Calculated properties

Within SCAN+rVV10, Br6 Ti1 Y1 in Fm-3m, cubic is found to have a magnetic moment per atom of 0.12 μB per atom.
Cu1 La2 N3 in Immm, orthorhombic (biaxially strained by +1.2% in the (100) plane) was studied in r2SCAN meta-GGA, where its magnetic moment per atom equals 0.06 μB per atom.
Fe2 Ni7 in P-62m, hexagonal (biaxially strained by +2.4% in the (10-10) plane) was studied in r²SCAN-L, where its magnetic moment per atom equals 1.11 μB per atom.
Cu2 Mn2 N1 in P4/mmm, tetragonal was studied in DFT-LDA, where its magnetic moment per atom equals 1.13 μB per atom.
Within MS0, Co1 Ir1 Mn1 Sn1 in F-43m, cubic is found to have a magnetic moment per atom of 1.27 μB per atom.
Nb2MoVS8 in Pmm2 was studied in HSE06+D3(BJ), where its magnetic moment per atom equals 0.22 μB per atom.
TmMn2Ge2 in I4/mmm (+3% biaxial strain in the (110) plane) was studied in rMS-RPBEl, where its magnetic moment per atom equals 1.22 μB per atom.
Co3 Fe1 Ni2 Pt2 in P-4m2, tetragonal (pressure: 4 GPa) was studied in HSE06 hybrid DFT, where its magnetic moment per atom equals 1.42 μB per atom.
Ba1 Fe1 La1 O6 Sn1 in Pc, monoclinic (fixed SrLaFeSnO6 cell) was studied in DFT (PBEsol), where its magnetic moment per atom equals 0.50 μB per atom.
Within r2SCAN meta-GGA, O3 Sb1 Ti1 in R3m, rhombohedral is found to have a magnetic moment per atom of 0.20 μB per atom.
Measurements on Ge1 Mn3 (D0_22, I4/mmm) find a saturation moment per atom of 0.23 μB (298 K, composition Mn3.4Ge). Within WC, Ge1 Mn3 in Pm-3m, cubic is found to have a magnetic moment per atom of 1.25 μB per atom.
Al3 Ba1 Cu6 Eu2 in C2/m, monoclinic (biaxially strained by +2.4% in the (010) plane) was studied in DFT (PBEsol), where its magnetic moment per atom equals 1.18 μB per atom.
Within HSE06 hybrid DFT, B12 Pu1 in Fm-3m, cubic is found to have a magnetic moment per atom of 0.36 μB per atom.
Within r²SCAN+D3(BJ), S6 Se4 Sn3 V2 in P3m1, trigonal (under uniaxial strain of +2% in the [11-20] direction) is found to have a magnetic moment per atom of 0.14 μB per atom.
Fe2 Ni1 Pd3 Pt2 in Amm2, orthorhombic (under uniaxial strain of -3% in the [010] direction) was studied in DFT (PBEsol), where its magnetic moment per atom equals 0.96 μB per atom.
MoAu8 in I4/mmm was studied in r2SCAN meta-GGA, where its magnetic moment per atom equals 0.36 μB per atom.
Co5 Cu1 Pt1 in I4mm, tetragonal was studied in HSE06 hybrid DFT (remark: doubtful: the cell isn't fully relaxed), where its magnetic moment per atom equals 1.46 μB per atom.
Within rev-vdW-DF2, Se8 Sn1 Ta2 V1 in P3m1, trigonal is found to have a magnetic moment per atom of 0.09 μB per atom.
Within WC, In1 Ni1 Pt1 Ru1 in F-43m, cubic is found to have a magnetic moment per atom of 0.34 μB per atom.
Within BEEF-vdW, Co4 Nb1 Ti3 in R-3m, rhombohedral is found to have a magnetic moment per atom of 0.15 μB per atom.
Within r²SCAN-L, O6 Ta2 Ti1 in C2/m, monoclinic (ordering with C2/m symmetry, 67% of pairs unlike) is found to have a magnetic moment per atom of 0.21 μB per atom.
Within MGGAC, Al1 C3 Cr2 Ta2 in P63/mmc, hexagonal (biaxially strained by -0.5% in the (0001) plane) is found to have a magnetic moment per atom of 0.38 μB per atom.
Hf2MnPt9 in P4/mmm was studied in r2SCAN meta-GGA, where its magnetic moment per atom equals 0.41 μB per atom.
Within r²SCAN+rVV10, K2 Ni1 O4 Pb1 in P2/m, monoclinic (moments aligned ferromagnetically) is found to have a magnetic moment per atom of 0.25 μB per atom.